DFT results

At the evGW@r2SCAN level, Bi2PbSnO6 (R-3, rhombohedral) shows a theoretical lowest direct band-gap energy E_dir of 2.884 eV.
According to PBEsol, Fe5Ga (Cmmm, orthorhombic) ((001) in-plane biaxial strain of -1.6%) has a lowest optical-branch frequency at the BZ center (negative for an imaginary mode) of 115.8 1/cm.
At the HSE06 level, MgHfIrGa (F-43m) shows a formation energy from the elements of -0.69 eV per atom.
According to MACE-MPA-0 (machine-learned potential), Cs5RbAu4I2 (C2/m, monoclinic) has a transverse acoustic velocity vT in polycrystalline form of 0.984 km/s and a θD^el of 87.63 K.
According to HSE06, AlInGaBAs4 (Pm, monoclinic) (at 3 GPa) has a mean atomic volume of 20.8 Å³/atom.
At the rev-vdW-DF2 level, TaNi6Ga (P4/mmm, tetragonal) shows a mean atomic volume of 11.7 Å³/atom.
According to r2SCAN, RbAsCl2F2 (C2, monoclinic) has a mean clamped-ion dielectric constant of 2.363 and a directionally averaged long-wavelength refractive index of 1.537.
At the r2SCAN+D3(BJ) level, Ge2SSe3 (Pmn21, orthorhombic) shows a mean atomic volume of 22.1 Å³/atom.